Computed values

Compound, Case, Method, Remark, Result
"Si(100)-(2×1), with one OH and one H on each dimer, and every OH on the same side of the row", "C atom (in C5H8O2; bonded to H and 2 C) of reacted acetylacetone (enol) (inserted into a surface Si-Si bond), coverage 0.85 per nm²", PBEsol ΔSCF on r2SCAN+rVV10 geometries, not checked against measurements; other products may be lower, C 1s core-electron binding energy shift (ΔCEBE) from the C whose bonded neighbours are H and 2 C in gas-phase H(acac) -1.56 eV
layered hexagonal (held flat) GaN with Be on 6.25% of the cation sites and compensating vacancies on 2.08% of the N sites, "stress-free, one quasi-random Ga45Be3N47 cell", r2SCAN+rVV10, -, effective coordination of Ga atoms 3.6; average bond length lav of Ga 1.940 Å; effective coordination of Be atoms 3.0; average bond length lav of Be 1.732 Å; effective coordination of N atoms 3.5; average bond length lav of N 1.919 Å